DFT results

- La2Zr2O5Te2 [I4/mmm], neutral O vacancy (2-fold site), 33-atom cell, from the pure elements: MACE-MPA-0 (machine-learned potential) formation energy 6.88 eV
- Hf6TiN7 [R-3, no. 148], neutral nitrogen vacancy (next to 6 Hf), 28-atom supercell, referenced to the pure elements: PBEsol (remark: doubtful) formation energy 3.38 eV
- Cr2GaSe4 [Fd-3m, no. 227], neutral antisite gallium on the selenium sublattice, 28-atom supercell, referenced to the pure elements: LDA (remark: doubtful: it includes the strain energy of another functional's geometry) formation energy 2.27 eV
- Ti2Si3 [P63/mmc, no. 194], neutral silicon vacancy (7-fold site), silicon-rich, 40 atoms/cell: PBEsol formation energy 2.39 eV
- Eu2SiS4 [P21/m], neutral Si-on-S antisite (site 1 of 3), 28-atom cell, from the pure elements: PET-OMat-S (machine-learned potential) formation energy 3.43 eV
- TiTaSi [P31m, no. 157], neutral antisite tantalum on the titanium sublattice, 27-atom supercell, referenced to the pure elements: SOGGA11 (remark: doubtful: it includes the strain energy of another functional's geometry) formation energy 0.76 eV
- NiNb2S6 [C2/m], neutral S vacancy (next to 2 Nb and 1 Ni), 27-atom cell, from the pure elements: rVV10 formation energy 2.23 eV
- BaMg2AgSi [I4mm, no. 107], neutral silver vacancy, 25-atom supercell, referenced to the pure elements: PBEsol formation energy 1.04 eV
- RuGa2Al6 [P31m], neutral Ga vacancy, 27-atom cell, from the pure elements: r²SCAN formation energy 1.32 eV
- BaRhO6I [P312], neutral H interstitial, 27-atom cell, from the pure elements: PBEsol formation energy -0.12 eV
- Ga3Al5PAs7 [Pm], neutral As vacancy (site 7 of 7), 32-atom cell, from the pure elements: vdW-DF-cx (remark: doubtful: it includes the strain energy of another functional's geometry) formation energy 3.33 eV
- InTeI [C2/m, no. 12], neutral indium vacancy, 36-atom supercell, referenced to the pure elements: r2SCAN+D3(BJ)-ATM (remark: doubtful: it includes the strain energy of another functional's geometry) formation energy 2.89 eV
- Pd12Sn3Bi [P4/mmm, no. 123], neutral antisite bismuth on the tin sublattice (site 1 of 2), 32-atom supercell, referenced to the pure elements: PET-OMat-S (machine-learned potential) formation energy 1.10 eV
- NbS2F2 [P-1], neutral S interstitial, 30-atom cell, from the pure elements: r2SCAN+D3(BJ) formation energy 1.78 eV
- Zn7S6Te [R3m], neutral Te-on-Zn antisite (site 7 of 7), 42-atom cell, from the pure elements: PET-OMat-S+D3(BJ) (machine-learned potential) formation energy 2.66 eV
- YAgSeTe [Cmm2, no. 35], neutral yttrium vacancy (next to 4 Se and 2 Te), 32-atom supercell, referenced to the pure elements: PET-OMat-S+D3(BJ) (machine-learned potential) formation energy 5.95 eV